{"compound": "Mg2AlGa3O8", "space_group": "R-3m", "system": "+3% shear strain between [11-20] and [1-100]", "method": "MS1", "calculated lowest direct bandgap [eV]": 3.964}
{"compound": "Na2ZnO2", "space_group": "Ibam", "method": "evGW0@r2SCAN", "calculated lowest direct bandgap [eV]": 3.825}
{"compound": "YGe2NbO8", "space_group": "I-4m2", "method": "HSE", "calculated lowest direct bandgap [eV]": 4.751}
{"compound": "Li5InO4", "space_group": "P2/m", "method": "HSE", "calculated lowest direct bandgap [eV]": 5.208}
{"compound": "In5SnSb3Te", "space_group": "P1", "system": "-1.2% strain applied along the [010] axis", "method": "HSEsol", "calculated lowest direct bandgap [eV]": 0.157}
{"compound": "Al2B3P4As", "space_group": "R3m", "method": "GGA-PBEsol", "calculated lowest direct bandgap [eV]": 1.302}
{"compound": "MgO (magnesium monoxide)", "space_group": "P63mc", "method": "HSE", "calculated lowest direct bandgap [eV]": 5.250, "experiment": "MgO (rock salt, Fm-3m): band gap = 7.7 eV"}
{"compound": "Tl3AsSe3 (thallium arsenic selenide)", "space_group": "R3m", "method": "HSE03", "calculated lowest direct bandgap [eV]": 1.281, "experiment": "band gap = 1.3 eV"}
{"compound": "In3AlAs4", "space_group": "R3m", "method": "HISS", "calculated lowest direct bandgap [eV]": 1.272}
{"compound": "B5P2AsBi2", "space_group": "C2", "system": "pressurized to 5 GPa", "method": "r2SCAN+D3(BJ)", "calculated lowest direct bandgap [eV]": 1.684}
{"compound": "Sc2Se3", "space_group": "Immm", "system": "-0.5% uniaxial strain along [010]", "method": "LDA", "calculated lowest direct bandgap [eV]": 1.120, "experiment": "unstrained Sc2Se3 (Fddd): band gap = 2.13 eV"}
{"compound": "RbBrF2", "space_group": "P63/mmc", "system": "-1% biaxial strain in the (0001) plane", "method": "LDA", "calculated lowest direct bandgap [eV]": 2.690}